Computed values

## monoclinic YScTa2Ir4Sb4 (space group P21, #4), superlattice with a 2 + 2 repeat
r²SCAN results
average distance from Y to its 10 nearest neighbors: 3.037 angstrom
average distance from Sc to its 10 nearest neighbors: 3.000 angstrom